At the r2SCAN level, Sr2Zn3Ge in Fmmm shows a unscreened plasma energy of free electrons of 2.93 eV, a least unscreened plasma energy over polarisations of 1.69 eV, a lowest plasmon of 11.36 eV, a plasmonic quality −ε1/ε2 at 633 nm of 0.82, a sunlight absorbed by an opaque piece of 41 % and a daylight through a 10 nm film of 45 %.

According to r2SCAN, Zr2ZnAs in P2_1/m has an absorption of a small sphere in water (400 to 700 nm) of 14 μm²/μm³ and an absorption of a small sphere in water (700 to 1350 nm) of 6.1 μm²/μm³.

At the r2SCAN level, Ca3(AsO4)2 in C2/m shows a hole mass (at 26° from [101]) of 1.6 m_e, a hole mass (along b) of 6.8 m_e and a hole mass (at 5° from [10−1]) of 19 m_e.

At the r2SCAN level, RbCrTeO6 in P312 shows an electron density of states mass of 23 m_e, an effective density of conduction states at 300 K of 2.8e+21 per cm³, a distance to the next conduction band of its spin of 0.06 eV, a hole mass of 9.8 m_e, a hole density of states mass of 8.4 m_e and an effective density of valence states at 300 K of 6.1e+20 per cm³.

According to r2SCAN, Ti4CoNi3 in Pmma has a states at the Fermi level of 0.92 per eV per atom.

At the r2SCAN level, LaMg2Au2Sn2 in R-3m shows a field gradient Vzz (La) of 4.11 ×10²¹ V/m², a field gradient's asymmetry (La) of 0.00, a quadrupole coupling size (La) of 20.5 MHz, a highest NQR line (La) of 4.39 MHz, a field gradient Vzz (Mg) of 1.10 ×10²¹ V/m² and a field gradient's asymmetry (Mg) of 0.00.

At the r2SCAN level, Y6MgAg5 in Immm shows a resistivity times mean free path along worst axis of 19.2 ×10⁻¹⁶ Ω m².

At the r2SCAN level, CuAg4 in I4/mmm shows a reflectance (450 nm) of 64 %, a reflectance (550 nm) of 87 %, a reflectance (633 nm) of 95 % and a reflectance (650 nm) of 96 %.